Simulation summary

crystal & space group & case & functional & result \\
\hline
Mg$_5$CdS$_6$ & - & (010) thin film, ≈11-Å-thick layer, film plane {110} in the underlying cubic frame, outermost S exchanged for Se & DFT-PBEsol & E$_{vac}$ − E$_{CBM}$ 3.8 eV \\
HfNi2Ga & Fm-3m & (110) surface, 6.4 Å film & DFT-PBEsol & density of states within about 0.2 eV of the Fermi energy 0.523 states/eV per atom \\
VW$_2$Ge$_3$Si$_3$ & I4mm & In$_\text{Ge}$ defect (next to 1 Ge, 4 Si, 1 V and 4 W), 1-in-12 replacement & PET-MAD-S 1.6 (machine-learned potential) & ΔE$_{sub}$ 1.5 eV \\
CsGeBiBr$_6$ & P312 & (11$\bar{2}$0) facet, 7.3-Å-thick slab & DFT-PBEsol & surface formation energy 0.1 J/m2 \\